At the r2SCAN+D3(BJ) level, TaB2F8 (C2/m) (lattice fixed to that of VB2F8) shows a mean distance to the nearest neighbour of 1.453 Å and a mean distance from the Ta site to its 6 nearest neighbours of 2.193 Å.

According to DFT-PBEsol, NaAgTe (Cmme) has a density of 4.676 g/cm³, a mean distance to the nearest neighbour of 2.799 Å, a lattice constant a of 7.795 Å, a lattice constant b of 9.478 Å and a mean distance from the Te site to its 2 nearest neighbours of 2.622 Å.

According to DFT-HSE06, TaRh2Zn (P4/mmm) has a formation energy of -0.66 eV per atom.

At the r2SCAN-L level, Ta3Pd2 (I4/mmm) ((001)-plane biaxial strain: +1%) (remark: doubtful) shows an energy relative to the unstrained cell of 2.560 meV/atom.

According to DFT-PBEsol, MgCu2SnSSe3 (Cm) has a lowest optical phonon at the zone centre (negative if imaginary) of 54.69 cm⁻¹.

At the MACE-MPA-0 (machine-learned potential) level, Ti2PtPd (P4/mmm) shows a bulk modulus of 175 GPa.

At the DFT-PBEsol level, HfV2Rh9 (P-3m1) ((0001)-plane biaxial strain: -0.8%) shows a density of states within about 0.4 eV of the Fermi level of 0.702 states/eV per atom, an energy relative to the unstrained cell of 3.451 meV/atom and a mean in-plane stress, positive in tension of -5.107 GPa.

At the DFT-PBEsol level, AgYO2 (P63/mmc) shows a volume of 13.8 Å³ per atom.

According to r2SCAN+SOC, Li2PtS2 (Cmc21) has a hole mass (harmonic mean over directions) of 1.053 m_e.

At the DFT-PBEsol level, SrCa5P3At3 (Cm) (at 6 GPa) shows a lowest optical phonon at the zone centre (negative if imaginary) of 60.70 cm⁻¹, a mean electronic relative permittivity of 7.326 and a long-wavelength refractive index (mean over directions) of 2.707.

At the r2SCAN+rVV10+SOC level, CdGe2Br6 (C2/m) shows a formation energy of -0.92 eV per atom.

According to r2SCAN+rVV10, SrPtPb3 (I4mm) (at p = 5 GPa) has a volume of 26.8 Å³ per atom.